Calculated properties

Compound, Space group, Case, Method, Remark, Result
O on S's site in free-standing monolayer SnS (puckered), -, -, dielectric-dependent range-separated hybrid r2SCAN, the defect holds the carrier little better than the perfect sheet does; the same atoms are lower as another defect; such values missed their lab check, transition level above valence band (0/-2) 2.79 eV; transition level below conduction band (0/-2) 0.29 eV; transition level relative to the vacuum level (0/-2) -2.88 eV
gas-phase reaction between RuO₄ and HCHO yielding the addition product RuO₂(HCOO)(OH), -, -, ωB97M-V//ωB97X-D3(BJ), spin-contaminated, Eckart tunneling factor at the highest transition state (100 °C) 2.4; Eckart tunneling factor at the highest transition state (200 °C) 1.7; Eckart tunneling factor at the highest transition state (300 °C) 1.4; Eckart tunneling factor at the highest transition state (400 °C) 1.3
Mo5Si3, I4/mcm, "(100) surface, outer planes as cut: Mo2/Mo2/Si2/Mo2 at depths of 0.0/0.5/1.0/1.9 Å, axes: 9.7 × 9.7 × 4.9 Å", r2SCAN+rVV10//rev-vdW-DF2, not checked against measurements, surface energy (at mid-range chemical potentials) 3.5 J/m²
free pair of neutral strontium and zirconium atoms, -, most stable electronic state found within the spin-unrestricted approach, scalar-relativistic Hartree-Fock, unlike r2SCAN's, net number of unpaired spins (1.1 Å apart) 4; net number of unpaired spins (1.2 Å apart) 4